We ran r2SCAN meta-GGA on TaCo4Ge6 in I-42m (on the lattice of HfCo4Ge6) and found that its mean nearest-neighbor separation is 2.334 Å and its average distance from the Ta site to its 16 nearest neighbors is 3.027 Å.

We ran r2SCAN meta-GGA on NiSi in Pmmn (+1.8% shear strain between [010] and [100]) and found that its mean nearest-neighbor separation is 2.333 Å, its minimum first-shell distance around Si is 2.333 Å and its maximum distance from Si to its first-shell neighbors is 2.391 Å.

When IrCo5Ti6 in Immm (under uniaxial strain of +2% in the [010] direction, other dimensions fixed) is calculated with DFT (PBEsol), the mean nearest-neighbor separation is 2.565 Å, the minimum first-shell distance around Ir is 2.618 Å and the maximum distance from Ir to its first-shell neighbors is 3.027 Å.

We ran HSE06 hybrid DFT on β-silver gallate (shear strain of +5.4% between the [001] and [010] directions) and found that its mean nearest-neighbor separation is 1.968 Å, its minimum first-shell distance around O is 1.833 Å and its maximum distance from O to its first-shell neighbors is 1.852 Å.

We ran r2SCAN meta-GGA on NiRh6V5 in Immm (under uniaxial strain of -3% in the [100] direction, other dimensions fixed) and found that its mean nearest-neighbor separation is 2.557 Å, its minimum first-shell distance around Ni is 2.549 Å and its maximum distance from Ni to its first-shell neighbors is 2.688 Å.

We ran r2SCAN meta-GGA on Nb3CAs in Cmcm (on the lattice of V3CAs) and found that its mean nearest-neighbor separation is 2.133 Å and its average distance from the Nb site to its 2 nearest neighbors is 2.074 Å.

When Tl2FeSe2 in Ibam (on the lattice of K2FeSe2) is calculated with r2SCAN meta-GGA, the mean nearest-neighbor separation is 2.802 Å and the average distance from the Tl site to its 10 nearest neighbors is 3.515 Å.

We ran r2SCAN meta-GGA on RuMoSi in P-6m2 (at the lattice parameters of MoRuGe) and found that its mean nearest-neighbor separation is 2.566 Å and its average distance from the Si site to its 3 nearest neighbors is 2.442 Å.